First-principles data

crystal & space group & method & result \\
\hline
MnN2Ti & P3m1 & r2SCAN & maximum local magnetic moment 3.42 Bohr magnetons; magnetization 0.00 T; energy change from FM to the most stable non-FM ordering -491 meV per magnetic atom \\
BeGd2O4 & Pnma & r2SCAN & maximum local magnetic moment 6.85 Bohr magnetons; magnetization 0.00 T; energy change from FM to the most stable non-FM ordering -4 meV per magnetic atom \\
As2BaCu2Fe & Cmcm & r2SCAN & maximum local magnetic moment 2.91 Bohr magnetons; magnetization 0.00 T; absolute spin polarisation at the Fermi level 0.0 %; energy change from FM to the most stable non-FM ordering -300 meV per magnetic atom \\
F4GaMo & I41md & r²SCAN+U & maximum local magnetic moment 1.67 Bohr magnetons; magnetization 0.00 T; energy change from FM to the most stable non-FM ordering -25 meV per magnetic atom \\